{"formula": "α-cristobalite SiO2(101) with 4.9 Si-CH3 per nm² and adsorbed RuO4", "case": "coverage 0.61 × 10¹⁴ cm⁻², molecular state", "xc": "RPBE-D3//r2SCAN+rVV10", "remark": "not checked against measurements; at best metastable, as a reacted form is lower in r2SCAN+rVV10", "adsorption energy, negative when adsorption is favourable [eV]": -0.38}
{"formula": "Pt on Ta's site in amorphous Ta2N", "case": "mean over sites", "xc": "r²SCAN", "remark": "not checked against measurements; a learned potential made the glass; sites were chosen for an easy hop of the host's atom", "Em (hop into adjacent Ta vacancy) [eV]": 0.55}
{"formula": "conversion of adsorbed CH2CHCH and adsorbed oxygen into adsorbed CH2CHC and adsorbed OH on Ir(111)", "xc": "rev-vdW-DF2", "remark": "not checked against measurements", "ΔEr (each adsorbed species calculated separately) [eV]": 0.06}
{"formula": "hydroxylated wurtzite ZnO(0001) with a bridging OH density of 5.6 × 10¹⁴ cm⁻²", "case": "adsorbed product of the step OH* + MeSO3H → O3SMe* + H2O, surface concentration Γ = 0.92 nm⁻²", "xc": "r2SCAN on r2SCAN+rVV10 geometries", "remark": "the slab has an unscreened polarization field; the product may have lower forms", "adsorption-induced vacuum level shift ΔE_vac (relative to the surface without adsorbate) [eV]": 0.38}
{"formula": "reaction iPr-amd* + O* → CH3CH(CH3)NC(CH3)NC(CH3)CH3* + OH* on Cu(111)", "case": "iPr-amd: N,N'-diisopropylacetamidinate", "xc": "harmonic transition-state theory on optB88-vdW//rev-vdW-DF2", "remark": "the same calculation in rev-vdW-DF2 missed its lab check on barriers", "200 °C forward rate constant per site at unit coverages, log10(k/s⁻¹)": 4.5, "300 °C forward rate constant per site at unit coverages, log10(k/s⁻¹)": 6.0, "400 °C forward rate constant per site at unit coverages, log10(k/s⁻¹)": 7.0, "log10 kb (s⁻¹ per site, unit coverages) at 300 °C": 6.8}
{"formula": "Th2S3-type titanium sesquioxide", "sg": "Pnma", "xc": "r2SCAN+rVV10//rev-vdW-DF2", "remark": "not checked against measurements", "harmonic formation enthalpy at 298 K relative to solid Ti and gaseous O2 at 1 bar [eV atom⁻¹]": -3.240}
{"formula": "HF/β-Ga2O3(010) (reconstructed, initially bare, HF coverage 10.2 nm⁻²)", "case": "reaction HF(g) → HF(surface, split or whole), 1.37 nm² supercell", "xc": "HSE06//r2SCAN+rVV10", "remark": "not checked against measurements; a rebuilt layer, which a real surface needn't reach", "average reaction energy from zero to this coverage [eV]": -1.45, "mean reaction energy between 7.3 nm⁻² and this coverage [eV]": -1.18}
{"formula": "orthorhombic nickel monosilicide", "sg": "Pnma", "case": "interstitial fluorine atom (F(i)), most favorable site, F coordination: 1 Si + 2 Ni, host Si off-lattice", "xc": "r²SCAN", "Bader charge on F [e]": -0.91, "QTAIM atomic basin volume of F [Å^3]": 8.9}
{"formula": "NH3-mediated Si–N bond cleavage in the Si(NHSiH3)2(OH)-NHSiH3 cluster model of SiN_x in water", "case": "extra explicit waters: 3, etchant: 1 M, mechanism: associative", "xc": "LC-ωPBE-D3(BJ)/SMD//B3LYP-D4", "remark": "this method missed its lab check; the change with temperature is unreliable; ωB97M-V's Si-N barriers are far below those from measured etch rates", "lg(k/s⁻¹) per bond from Eyring theory at 80 °C and c(etchant) = 1 mol/L": -1.8}
{"formula": "H-terminated Si(100)-(2×1), one H per surface dimer atom", "case": "dichlorobis(cyclopentadienyl)hafnium adsorbed, surface cell area 1.18 nm²", "xc": "r2SCAN+rVV10", "μ_cell(after adsorption) − μ_cell(before adsorption), positive for the positive end outward [e Å]": 0.22, "ΔZPE for adsorption [eV]": 0.01, "entropy change on adsorption (harmonic approximation, 250 °C, 1 bar) [J/(mol K)]": -185}
{"formula": "reaction Ru(MeCp)2(g) + 31 O3(g) → Ru(s) + 12 CO2(g) + 31 O2(g) + 7 H2O(g)", "xc": "ωB97M(2) with measured sublimation enthalpies", "remark": "the same calculation in ωB97M-V missed its lab check", "enthalpy change of the reaction at 298 K [eV]": -123.90}
{"formula": "In-Ga-Zn oxide (amorphous, 2:1:3 metal atomic ratio)", "case": "O atom (bonded to 2 In, 1 Ga and 1 Zn; 3.61 Å from the defect) at interstitial H (charge +1; as a hydroxyl; nearest metals Ga at 2.4 Å, In at 2.6 Å, In at 2.7 Å, In at 2.8 Å and In at 3.1 Å)", "xc": "r²SCAN", "remark": "not checked against measurements; a learned potential made the glass; without the cell's charged background, about 0.2 eV higher per unit of positive charge; with the core hole its sign may differ", "ΔEB(O 1s, initial state) with respect to the pristine-film O average [eV]": 0.20, "initial-state chemical shift of the O 1s XPS binding energy from the same atom's defect-free value [eV]": 0.23}
{"formula": "the gas-phase dissociative ionization e⁻ + Hf(NCO) → Hf⁺ + NCO + 2 e⁻", "xc": "ωB97M-V//ωB97X-D3(BJ)", "remark": "not checked against measurements; spin-contaminated; an atom's spin-orbit lowering may be too small", "thermochemical onset at 0 K [eV]": 11.69}
{"formula": "aqueous cleavage of the Si-P bond of SiH2(OH)-PH2 (a cluster model of phosphorus-doped silicon) by F⁻", "case": "extra explicit waters: 3, etchant: 1 M, mechanism: associative", "xc": "r2SCAN-D4/SMD//B3LYP-D4", "remark": "this method missed its lab check", "ΔG(separated reactants → product complex) at 25 °C [kJ mol⁻¹]": -42.1}
{"formula": "dissociative electron capture by gaseous LaOF to give LaO⁻ and atomic fluorine", "xc": "B2GP-PLYP-D3(BJ)//ωB97X-D3(BJ)", "remark": "not checked against measurements", "thermochemical onset at 0 K [eV]": 5.09}
{"formula": "I loss from AlI3* to give AlI2* and I* on the Al-terminated (001) facet of θ-CuAl2 already covered by 21.9 Cu adatoms per nm²", "case": "supercell area of 1.46 nm²", "xc": "RPBE//rev-vdW-DF2", "remark": "the layer has a lower arrangement that the search missed; the surface itself rearranges; the layer rearranges into a lower form than its reference; the layer is metastable; no saddle was found on the path; a reactant or product has no intact minimum; the clean surface's value is doubtful; further bonds break past the saddle", "E_max(covered) − E_max(clean) along the proposed path, each referenced to the gas [eV]": 0.36}
{"formula": "a-InGaZnO4 obtained at a quenching rate of 3 K ps⁻¹", "case": "O atom (bonded to 1 Ga and 3 Zn; 3.31 Å from the defect) at an O vacancy holding one H (charge -1; as H on metal; the missing O was bonded to 2 Ga and 1 Zn; nearest metals Zn at 1.4 Å, Ga at 1.4 Å, Ga at 2.0 Å, Zn at 3.4 Å and Zn at 3.7 Å)", "xc": "r²SCAN", "remark": "not checked against measurements; a learned potential made the glass; it may ionize in a larger cell; metals trap two of the electrons, and in HSE06 such forms are almost never as stable as charge +1; without the cell's charged background, about 0.2 eV higher per unit of positive charge; with the core hole its sign may differ", "ΔEB(O 1s, initial state) with respect to the pristine-film O average [eV]": 0.15, "initial-state chemical shift of the O 1s XPS binding energy from the same atom's defect-free value [eV]": -0.18}
{"formula": "a Ga vacancy near the interface of Al2O3 on GaN(0001)", "case": "6.1 Å into the GaN from interface 1, the Ga face, (0001), of GaN against Al2O3, at a site bonded to 4 N", "xc": "HSE", "remark": "one site in one model", "total spin moment in charge state -2 [Bohr magnetons]": 1, "shortest N-N distance across the vacancy in charge state -2 [Å]": 3.44, "maximum Hirshfeld spin moment on a single atom (N), charge state -2 [Bohr magnetons]": 0.75}
{"formula": "gaseous MoCp(CO)2(NO)", "xc": "PBE0-D3(BJ)", "molecular dipole moment [D]": 3.78, "HOMO energy [eV]": -6.39, "calculated HOMO/LUMO gap, ΔE(H-L) [eV]": 4.58, "ZPE [kJ mol⁻¹]": 288.9, "standard-state entropy at 298 K [J/(mol K)]": 442}
{"formula": "boron-doped wurtzite AlN (8.33% of cation sites) with dopants only in alternate basal planes", "case": "no external stress, supercell composition Al44B4N48", "xc": "r2SCAN+rVV10", "effective CN of Al": 4.0, "average first-shell bond length of Al [Å]": 1.883, "effective CN of B": 3.9, "average first-shell bond length of B [Å]": 1.657, "effective CN of N": 3.8, "average first-shell bond length of N [Å]": 1.850}
{"formula": "Sn-doped t-Hf0.5Zr0.5O2 (P42/nmc, 6.25% Sn on cation sites)", "case": "in-plane cell vectors of the polar phase's (001) plane scaled by -2% biaxial strain, own orientation of lowest energy, one special quasi-random Hf15Zr15Sn2O64 cell", "xc": "r²SCAN", "remark": "the same calculation in r2SCAN+rVV10 missed its lab check; the tetragonal cell is distorted, and is tetragonal only on average", "εr^S (static, mean)": 37.0, "out-of-plane static k value at fixed strain (4-fold axis perpendicular to the film plane)": 17.7, "minimum principal value of the static relative permittivity tensor at fixed strain": 17.7, "second-largest principal static permittivity at constant strain": 44.9, "maximum principal value of the clamped static dielectric tensor (constant strain)": 48.5}
{"formula": "the Cu vacancy on Al/Cu-terminated C2/m CuAl(20-1)", "case": "ideal cut, cell with β = 125°", "xc": "PBEsol + transition-state theory with r2SCAN vibrations", "remark": "the same calculation in r2SCAN missed its lab check on pure metals' adatoms; a lower path may exist; a lower form of the defect may exist; another, rearranged cut of this plane is lower; this ideal face wouldn't be stable in equilibrium", "lg D_defect (D in cm²/s, 300 °C, along [0-10])": -13.0, "log10 of the surface mass-transport diffusivity δD (cm³/s) at 100 °C along [0-10], stoichiometric crystal": -29.6, "log10 of the surface mass-transport diffusivity δD (cm³/s) at 300 °C along [0-10], stoichiometric crystal": -22.3, "log10 of the surface mass-transport diffusivity δD (cm³/s) at 400 °C along [0-10], stoichiometric crystal": -20.3}
{"formula": "gas-phase dissociative electron attachment e⁻ + c-C4H6F2 → C4H5F2 (SMILES FC1(F)[CH]CC1) + H⁻", "case": "parent molecule: 1,1-difluorocyclobutane", "xc": "r2SCAN-D4//ωB97X-D3(BJ)", "remark": "not checked against measurements", "thermochemical onset at 0 K [eV]": 3.37}
{"formula": "hydroxylated hexagonal La2O3(0001) with a surface OH concentration of 10.0 × 10¹⁴ cm⁻²", "case": "S atom (in C2H5S; bonded to C, and to La of the surface; accepting 4 H bonds from O) of reacted EtSH (split into C2H5S (on La) and H (on O)), surface concentration Γ = 0.83 nm⁻²", "xc": "r2SCAN ΔSCF on r2SCAN+rVV10 geometries", "remark": "its lab check passed, but had no case like this; one of several forms of this termination; the surface is metastable, as it has a lower form; other products may be lower; a little less sure, as it converged slowly", "S 2p3/2 XPS binding energy referred to the vacuum level of the surface before adsorption and calibrated to a single measured peak [eV]": 164.84}
{"formula": "an O vacancy near the interface of amorphous HfO2 on amorphous SiO2", "case": "2.0 Å into the amorphous HfO2 from interface 1, total charge +2, reaction: H in the O vacancy + H on a nearby anion → the vacancy + H2", "xc": "r2SCAN + transition-state theory with a kT/h prefactor", "remark": "one path at one site in one model; may include a change elsewhere in the stack; not checked against measurements", "base-10 logarithm of the zero-point-corrected forward rate in s⁻¹ at 125 °C": 3.0, "base-10 logarithm of the zero-point-corrected forward rate in s⁻¹ at 400 °C": 7.3}
{"formula": "amorphous AlOF", "case": "reaction Al* + 3 F* + 2 CH3OH(g) → Al vacancy + AlF(OCH3)2(g) + 2 HF(g) at a top Al atom (originally bonded to 4 F and 2 O), in a rebuilt form of the surface, 1.39 nm² cell", "xc": "r2SCAN+rVV10", "remark": "this method missed its lab check on which materials etch; one site of one small amorphous model", "overall energy of reaction per atom etched [eV]": 6.59}
{"formula": "loss of one H atom from adsorbed CH3CH2OH to the W(110) surface, leaving CH3CH2O* and H*", "xc": "rev-vdW-DF2", "remark": "this method missed its lab check", "Ea from the adsorbed reactant [eV]": 0.31, "transition-state energy relative to the gas-phase reactant [eV]": -0.66}
{"formula": "amorphous HfO2 sandwiched between W(110) electrodes with 6.2 additional O atoms/nm²", "case": "model's 9 W atoms bonded to six W and two O in the electrode in a stack", "xc": "PBEsol on r2SCAN geometries", "remark": "atoms' shifts narrowly missed their lab check; one small model of the interface; the stack has a lower, rebuilt form", "average initial-state W 4f core-electron binding energy shift (ΔCEBE) from the mean line in the electrode interior [eV]": 0.36, "minimum W 4f initial-state CLS with respect to the average line position in the electrode interior [eV]": 0.25, "highest W 4f binding energy shift in the initial-state approximation, relative to the average binding energy in the electrode interior [eV]": 0.41}
{"formula": "an interstitial O2 molecule in amorphous In2O3", "case": "charge -1, as a superoxide ion, with O bonded to In at 2.36 Å, In at 2.51 Å, and O bonded to In at 2.36 Å, In at 2.65 Å", "xc": "r²SCAN", "remark": "a learned potential made the glass", "internuclear separation of the bonded O–O pair [Å]": 1.330, "highest harmonic vibrational frequency of the defect atoms (host fixed) [1/cm]": 1144, "mean Bader charge on those oxygen atoms [e]": -0.43}
{"formula": "In-Ga-Zn oxide (amorphous, 1:4:1 metal atomic ratio)", "case": "In atom (bonded to 6 O at 2.07 to 2.33 Å), quenched, defect-free, sample ID 1", "xc": "LAK on r2SCAN geometries", "remark": "such values missed their lab check, which had only other elements; a learned potential made the glass", "nuclear quadrupole interaction constant C_Q(¹¹⁵In) [MHz]": 212}
{"formula": "polar orthorhombic (Pca21) Hf0.5Zr0.5O2 with Ge on 6.25% of the cation sites", "case": "clamped to the polar phase's (001) plane at -2% biaxial strain, in its own lowest orientation, one quasi-random Hf15Zr15Ge2O64 cell", "xc": "r2SCAN+rVV10", "remark": "not checked against measurements", "energy difference from the polar Pca2_1 film, E − E_film(Pca2_1) [meV per formula unit]": -9.5}
{"formula": "cubic titanium mononitride", "sg": "Fm-3m", "case": "triangular-microfaceted close-packed step (B step) between N-terminated (111) terraces, unreconstructed single-layer step, vicinal (553) surface, terrace width 11.2 Å, second most stable edge termination in PBEsol at mid-range chemical potentials, lowest-coordinated atom N (CN 2), 0.33 excess N atoms per period relative to bulk and terraces, for the N atom with CN 2 (cutoff 2.53 Å)", "xc": "GGA-PBEsol", "outward relaxation perpendicular to the vicinal surface relative to the bulk-terminated position [Å]": 0.02, "mean signed deviation of bond lengths from their bulk values [%]": -14.5}